Calculated properties

HISS run on GaB4As4Sb (Imm2, orthorhombic) finished: computed direct gap E_g,dir = 0.980 eV, direction-averaged hole mass m_h (harmonic mean) = 0.234 mₑ
DD-r2SCANH run on CaTe (calcium monotelluride) (P63/mmc, hexagonal), uniaxial strain ∥ [1-100]: +1.5%, transverse dimensions constant finished: computed direct gap E_g,dir = 3.296 eV